{"formula": "huntite-type YGa3(BO3)4", "sg": "R32", "xc": "DFT (r2SCAN)", "V_zz at the Y nucleus [×10²¹ V/m²]": -4.82, "(V_xx − V_yy)/V_zz at the Y site": 0.00, "V_zz at the Ga nucleus [×10²¹ V/m²]": -1.26, "(V_xx − V_yy)/V_zz at the Ga site": 0.00, "Ga NQCC (absolute value) [MHz]": 5.19, "highest nuclear quadrupole resonance frequency of gallium [MHz]": 2.60}
{"formula": "BaSn₂VF₈", "sg": "#2", "xc": "r2SCAN+U", "incompressibility [GPa]": 34}
{"formula": "Sr₃P₆O₆N₈", "sg": "#147", "xc": "hybrid DFT (HSE06)", "computed energy band gap [eV]": 6.01}
{"formula": "Cs3FeS3", "sg": "Cmce", "xc": "r2SCAN+rVV10", "ρ_calc [g/cm^3]": 3.93}
{"formula": "AlSiAsSe", "sg": "#156", "xc": "r2SCAN+rVV10", "m* of holes parallel to the (001) plane [m₀]": 1.8, "m_h* along c [m₀]": 0.17}
{"formula": "YZrAu₄", "sg": "#123", "xc": "DFT (r2SCAN)", "volume-specific absorption cross-section σ_abs/V of a small sphere in H₂O (400–700 nm) [μm²/μm³]": 15, "volume-specific absorption cross-section σ_abs/V of a small sphere in H₂O (700–1350 nm) [μm²/μm³]": 5.1}
{"formula": "TiNbVSn", "sg": "F-43m", "xc": "DFT (r2SCAN)", "interband imaginary permittivity ε″ at 0.5 eV": 42, "interband imaginary permittivity ε″ at 0.75 eV": 28, "interband imaginary permittivity ε″ at 1 eV": 38, "interband imaginary permittivity ε″ at 1.25 eV": 30, "interband imaginary permittivity ε″ at 1.5 eV": 22, "interband imaginary permittivity ε″ at 2 eV": 20}
{"formula": "Ga₃Sn", "sg": "#63", "xc": "DFT (r2SCAN)", "computed fundamental gap including spin–orbit effects [eV]": 0.00}
{"formula": "SrMgAu₂Ge", "sg": "#44", "xc": "DFT (r2SCAN)", "mean Bader basin volume V_Bader of Sr [Å³]": 19.0, "mean Bader basin volume V_Bader of Mg [Å³]": 6.7, "mean Bader basin volume V_Bader of Au [Å³]": 29.8, "mean Bader basin volume V_Bader of Ge [Å³]": 25.8}
{"formula": "PdZr₂Te₄", "sg": "#12", "xc": "r2SCAN+rVV10", "volume per atom [Å³/atom]": 26.3}
{"formula": "LaNpN₃", "sg": "#62", "xc": "hybrid DFT (HSE06)", "computed E_g (direct) [eV]": 2.08}
{"formula": "LaInGaSn", "sg": "#47", "xc": "DFT (r2SCAN)", "worst-axis resistivity scaling figure of merit ρ_0 × λ [×10⁻¹⁶ Ω m²]": 15.4}
{"formula": "C₂₀H₂₀N₄O₁₈Tb₂", "sg": "#2", "xc": "hybrid DFT (HSE06)", "remark": "4f levels left out", "computed energy band gap [eV]": 4.10}
{"formula": "CoAlF₆", "sg": "#2", "xc": "r2SCAN+U", "volume per atom [Å³/atom]": 11.2}
{"formula": "Sr₂Rh₄PtSn₃", "sg": "#115", "xc": "DFT (r2SCAN)", "number of electrons in occupied 4d states per Rh atom": 8.6, "centre of gravity of the occupied Rh 4d states with respect to the Fermi energy [eV]": -2.29, "number of electrons in occupied 5d states per Pt atom": 9.1, "centre of gravity of the occupied Pt 5d states with respect to the Fermi energy [eV]": -3.07, "number of electrons in occupied 5s states per Sn atom": 1.5, "centre of gravity of the occupied Sn 5s states with respect to the Fermi energy [eV]": -7.83}
{"formula": "Ca₂Mo₃O₈", "sg": "#2", "xc": "r2SCAN+U", "V_zz at the Ca nucleus [×10²¹ V/m²]": -1.82, "(V_xx − V_yy)/V_zz at the Ca site": 0.39, "Ca NQCC (absolute value) [MHz]": 1.80, "highest nuclear quadrupole resonance frequency of calcium [MHz]": 0.379}